Computed values

When VNb3C2P2 (P3m1) is calculated with PET-MAD-S 1.6 (machine-learned potential), the ΔE_f is -0.9 eV atom⁻¹.
When tetragonal MgYZn₂Al (I-4m2) is calculated with DFT (PBEsol), the ΔE_f is -0.3 eV atom⁻¹.